{"compound": "Hf2N2Se", "space_group": "P63/mmc", "method": "GGA-PBEsol", "remark": "without LO-TO splitting", "highest-frequency Γ mode without LO–TO splitting [1/cm]": 633}
{"compound": "NiCu3Al2", "space_group": "Cmmm", "method": "r2SCAN meta-GGA", "remark": "without LO-TO splitting", "highest-frequency Γ mode without LO–TO splitting [1/cm]": 336}
{"compound": "SnGeP2", "space_group": "I-42d", "method": "rev-vdW-DF2", "remark": "without LO-TO splitting", "highest-frequency Γ mode without LO–TO splitting [1/cm]": 336}
{"compound": "ScV3B8", "space_group": "P6/mmm", "method": "GGA-PBEsol", "remark": "without LO-TO splitting", "highest-frequency Γ mode without LO–TO splitting [1/cm]": 918}
{"compound": "aluminum thiophosphate (AlPS4)", "space_group": "I-4", "system": "under biaxial strain of +0.5% in the (001) plane", "method": "GGA-PBEsol", "remark": "without LO-TO splitting", "highest-frequency Γ mode without LO–TO splitting [1/cm]": 543}
{"compound": "Ta2WMoSe8", "space_group": "P3m1", "method": "r2SCAN+rVV10", "remark": "without LO-TO splitting", "highest-frequency Γ mode without LO–TO splitting [1/cm]": 343}
{"compound": "RuTa5", "space_group": "Cmmm", "system": "under uniaxial strain of +4.5% in the [100] direction", "method": "GGA-PBEsol", "remark": "without LO-TO splitting", "highest-frequency Γ mode without LO–TO splitting [1/cm]": 200}
{"compound": "Sn2HfO6", "space_group": "P-31m", "method": "r2SCAN+D3(BJ)", "remark": "without LO-TO splitting", "highest-frequency Γ mode without LO–TO splitting [1/cm]": 732}
{"compound": "V5Pd", "space_group": "Cmmm", "method": "HSE06 hybrid DFT", "remark": "without LO-TO splitting", "highest-frequency Γ mode without LO–TO splitting [1/cm]": 304}
{"compound": "NaK3Cl4", "space_group": "Cmmm", "method": "r2SCAN+D4", "remark": "without LO-TO splitting", "highest-frequency Γ mode without LO–TO splitting [1/cm]": 186}
{"compound": "Ba2Sn3O8", "space_group": "C2/m", "system": "-0.75% biaxial strain in the (001) plane", "method": "SevenNet-l3i5 (machine-learned potential)", "remark": "without LO-TO splitting", "highest-frequency Γ mode without LO–TO splitting [1/cm]": 582}
{"compound": "Ba2MnTeO6", "space_group": "Fm-3m", "method": "vdW-DF2", "remark": "not the ground state; without LO-TO splitting", "highest-frequency Γ mode without LO–TO splitting [1/cm]": 431}
{"compound": "NaLaOTe", "space_group": "P4/nmm", "system": "cell parameters taken from LaNaOSe", "method": "BEEF-vdW", "remark": "without LO-TO splitting", "highest-frequency Γ mode without LO–TO splitting [1/cm]": 441}
{"compound": "ruthenium monoboride (RuB)", "space_group": "P-6m2", "system": "(11-20)-plane biaxial strain: +3.6%, cell clamped out of plane", "method": "GGA-PBEsol", "remark": "without LO-TO splitting", "highest-frequency Γ mode without LO–TO splitting [1/cm]": 487}
{"compound": "SnPb3S3Se", "space_group": "R3m", "method": "PET-MAD-S 1.6 (machine-learned potential)", "remark": "without LO-TO splitting", "highest-frequency Γ mode without LO–TO splitting [1/cm]": 238}
{"compound": "Ga6PtNiCo4", "space_group": "I4/mmm", "method": "PET-OMat-S (machine-learned potential)", "remark": "without LO-TO splitting", "highest-frequency Γ mode without LO–TO splitting [1/cm]": 268}